Calculated properties

Compound, System, Theory, Remark, O 1s BE shift (initial state only) vs. mean O BE of the defect-free film [eV], "ΔEB(O 1s, initial state) with respect to the same site in the defect-free cell [eV]"
amorphous InGaZnO4 (cooled at 270 K/ps), "O atom (bonded to 1 In and 3 Zn; to 2 In and 2 Zn without the defect; 2.92 Å from the defect) at an O vacancy holding one H (charge -1; as H on metal; the missing O was bonded to 1 In, 1 Ga and 1 Zn; nearest metals Zn at 1.5 Å, Ga at 2.0 Å, In at 2.8 Å, In at 3.2 Å and Ga at 3.3 Å)", r²SCAN, "not checked against measurements; a learned potential made the glass; it may ionize in a larger cell; metals trap two of the electrons, and in HSE06 such forms are almost never as stable as charge +1; without the cell's charged background, about 0.2 eV higher per unit of positive charge; with the core hole its sign may differ", -0.23, -0.42